Simulation summary

With DFT-r2SCAN, we obtain for 193Ir Mössbauer spectroscopy of WMnRhIr [Pmmm] an isomer shift against Ir metal (Ir) of 1.07 mm/s.
With DFT-r2SCAN, we obtain for 193Ir Mössbauer spectroscopy of Hf₂Co₂Ir [P4/mbm] an isomer shift against Ir metal (Ir) of 0.51 mm/s.